Simulation summary

Compound	Case	Method	Remark	Result
amorphous 2:1:2 indium-gallium-zinc oxide	Ga atom (with a share of the trapped electrons; neighbours O at 1.90, 1.94 and 1.97 Å; nearest metal In at 2.75 Å; 1.58 Å from the defect) at an O vacancy (charge 0; the missing O was bonded to 3 In and 1 Ga; nearest metals Ga at 1.6 Å, In at 1.9 Å, In at 2.4 Å, In at 2.4 Å and Ga at 3.5 Å)	r2SCAN	such values missed their lab check; a learned potential made the glass	quadrupole coupling C_Q of ⁷¹Ga -19.4 MHz; field-gradient asymmetry η 0.27
amorphous 1:3:2 indium-gallium-zinc oxide	Ga atom (bonded to 4 O; 3.92 Å from the defect) at interstitial H (charge -1; as H on metal; nearest metals Zn at 1.9 Å, In at 1.9 Å, Ga at 2.6 Å, In at 2.8 Å and Zn at 2.8 Å)	r2SCAN	such values missed their lab check; a learned potential made the glass; usually not the lowest form at this charge; includes a lasting rearrangement of the glass	quadrupole coupling C_Q of ⁷¹Ga -19.9 MHz; field-gradient asymmetry η 0.73
amorphous InGaZnO4 of low density (4.75 g/cm³)	Ga atom (bonded to 4 O at 1.81 to 1.90 Å) (the lower in coupling of 2 such), defect-free, quenched sample 8	HSE06 on r2SCAN geometries	such values missed their lab check; a learned potential made the glass	quadrupole coupling C_Q of ⁷¹Ga 13.6 MHz
amorphous 1:4:1 indium-gallium-zinc oxide	Ga atom (bonded to 5 O; to 4 O without the defect; 3.49 Å from the defect) at an O vacancy (charge +2; the missing O was bonded to 3 Ga; nearest metals Ga at 1.8 Å, Ga at 2.1 Å, Ga at 2.3 Å, In at 2.8 Å and Ga at 3.3 Å)	LAK on r2SCAN geometries	such values missed their lab check; a learned potential made the glass; includes a lasting rearrangement of the glass	quadrupole coupling C_Q of ⁷¹Ga 15.3 MHz
Ga2O3 in the amorphous phase	Ga atom (with a share of the trapped electrons; neighbours O at 1.84, 1.90 and 1.96 Å; nearest metal Ga at 2.46 Å; 4.71 Å from the defect) at an O vacancy holding one H (charge -1; as H on metal; the missing O was bonded to 3 Ga; nearest metals Ga at 1.7 Å, Ga at 1.8 Å, Ga at 2.5 Å, Ga at 3.0 Å and Ga at 3.7 Å)	LAK on r2SCAN geometries	such values missed their lab check; a learned potential made the glass; metals trap two of the electrons, and in HSE06 such forms are almost never as stable as charge +1	quadrupole coupling C_Q of ⁷¹Ga 29.0 MHz; field-gradient asymmetry η 0.68
amorphous indium gallium oxide with an atomic In:Ga ratio of 1:5	Ga atom (bonded to 4 O; 3.45 Å from the defect) at interstitial H (charge -1; as a hydroxyl; nearest metals Ga at 2.5 Å, In at 2.5 Å, Ga at 2.5 Å, Ga at 2.8 Å and In at 2.9 Å)	r2SCAN	such values missed their lab check; a learned potential made the glass; metals trap two of the electrons, and in HSE06 such forms are almost never as stable as charge +1	quadrupole coupling C_Q of ⁷¹Ga 15.3 MHz; field-gradient asymmetry η 0.70
amorphous 3:1:2 indium-gallium-zinc oxide	Ga atom (neighbours O at 1.83, 1.84, 1.84 and 1.91 Å; nearest metal Zn at 3.03 Å; 2.52 Å from the defect) at interstitial H (charge +1; as a hydroxyl; nearest metals Zn at 2.2 Å, Ga at 2.5 Å, Ga at 2.8 Å, Zn at 2.8 Å and In at 3.0 Å)	LAK on r2SCAN geometries	such values missed their lab check; a learned potential made the glass	quadrupole coupling C_Q of ⁷¹Ga -15.0 MHz; field-gradient asymmetry η 0.80
amorphous In-Ga-Zn oxide (In:Ga:Zn = 1:1:2)	Ga atom (neighbours O at 1.85, 1.87 and 1.88 Å; H at 1.61 Å; nearest metal Zn at 2.85 Å; 1.61 Å from the defect) at an O vacancy holding one H (charge -1; as H on metal; the missing O was bonded to 1 Ga and 2 Zn; nearest metals Zn at 1.6 Å, Zn at 1.9 Å, Ga at 2.0 Å, Zn at 2.9 Å and Ga at 3.3 Å)	HSE06 on r2SCAN geometries	such values missed their lab check; a learned potential made the glass; it may ionize in a larger cell; metals trap two of the electrons, and in HSE06 such forms are almost never as stable as charge +1	quadrupole coupling C_Q of ⁷¹Ga -3.8 MHz; field-gradient asymmetry η 0.55
amorphous indium gallium oxide with an atomic In:Ga ratio of 1:1	Ga atom (bonded to 5 O at 1.88 to 1.94 Å), defect-free, quenched sample 3	LAK on r2SCAN geometries	such values missed their lab check; a learned potential made the glass	quadrupole coupling C_Q of ⁷¹Ga 9.2 MHz
amorphous In-Ga-Zn oxide (In:Ga:Zn = 1:2:1)	Ga atom (bonded to 4 O; 3.60 Å from the defect) at interstitial H (charge -1; as H on metal; nearest metals Zn at 1.6 Å, In at 2.2 Å, Ga at 2.2 Å, Ga at 3.3 Å and Zn at 3.6 Å)	HSE06 on r2SCAN geometries	such values missed their lab check; a learned potential made the glass; usually not the lowest form at this charge; includes a lasting rearrangement of the glass	quadrupole coupling C_Q of ⁷¹Ga -18.6 MHz
amorphous 2:2:1 indium-gallium-zinc oxide	Ga atom (bonded to 5 O at 1.84 to 2.13 Å), defect-free, quenched sample 5	r2SCAN with semicore states	such values missed their lab check; a learned potential made the glass	quadrupole coupling C_Q of ⁷¹Ga 8.7 MHz
amorphous 5:1:6 indium-gallium-zinc oxide	Ga atom (bonded to 4 O; 3.63 Å from the defect) at interstitial H (charge -1; as H on metal; nearest metals Zn at 1.6 Å, Zn at 1.7 Å, In at 2.7 Å, In at 3.4 Å and Ga at 3.6 Å)	HSE06 on r2SCAN geometries	such values missed their lab check; a learned potential made the glass; usually not the lowest form at this charge; includes a lasting rearrangement of the glass; the sign means little, as η is near 1	quadrupole coupling C_Q of ⁷¹Ga -17.9 MHz
amorphous In-Ga-Zn oxide (In:Ga:Zn = 4:1:1)	Ga atom (neighbours O at 1.87, 1.90 and 2.00 Å; H at 1.58 Å; nearest metal In at 3.05 Å; 1.58 Å from the defect) at an O vacancy holding one H (charge +1; as H on metal; the missing O was bonded to 1 In and 2 Ga; nearest metals Ga at 1.8 Å, In at 2.3 Å, Ga at 2.7 Å, In at 3.6 Å and In at 3.6 Å)	HSE06 on r2SCAN geometries	such values missed their lab check; a learned potential made the glass	quadrupole coupling C_Q of ⁷¹Ga 29.7 MHz; field-gradient asymmetry η 0.40